Calculated properties

We ran r²SCAN on Cu11Pd3Ni6Co8 in P4/mmm and found that its modulus of elasticity in shear is 77 GPa and its modulus of elasticity is 203 GPa.

We ran r2SCAN+U on In2NiO4 in Imma and found that its modulus of elasticity in shear is 53 GPa and its modulus of elasticity is 144 GPa.

When Be9Mg2Si2 in I4/mcm is calculated with r²SCAN, the modulus of elasticity in shear is 48 GPa and the modulus of elasticity is 124 GPa.

We ran r²SCAN on CoFe3Y2Si4 in P4/nmm and found that its modulus of elasticity in shear is 81 GPa and its modulus of elasticity is 201 GPa.